CdEuMgTl (space group No. 216) by DFT (r2SCAN) => avg. Bader charge (Eu) 1.17 e, avg. Bader charge (Mg) 1.35 e, avg. Bader charge (Cd) -1.06 e, avg. Bader charge (Tl) -1.46 e
ordered Cs$_{1.5}$Na$_{0.5}$BeH$_4$ (space group No. 164) by DFT (r2SCAN) => energy separation between the two highest valence bands 0.04 eV
As$_4$HfNi$_3$PdTi$_2$ (space group No. 6) by DFT (r2SCAN) => avg. Bader charge (Hf) 1.65 e, avg. Bader charge (Ti) 1.45 e, avg. Bader charge (Ni) -0.20 e, avg. Bader charge (Pd) -0.42 e, avg. Bader charge (As) -0.89 e
CGe$_2$Nb$_2$Y$_2$ (space group No. 139) by DFT (r2SCAN) => average imaginary part of the interband relative permittivity (800–2500 nm) 28
Cu$_5$Gd (space group No. 191) by DFT (r2SCAN) => formation enthalpy -0.17 eV atom⁻¹
HfRh$_2$Sr (space group No. 123) by DFT (r2SCAN) => CIE L* 73, a* coordinate in CIELAB color space 2, colour coordinate b* 5, CIELAB chroma 5
AuCuV (space group No. 129) by DFT (r2SCAN) => density of states at the Fermi energy 0.52 per eV per atom
Ca$_2$GaRu$_2$ (space group No. 71) by DFT (r2SCAN) => B$_0$ 88 GPa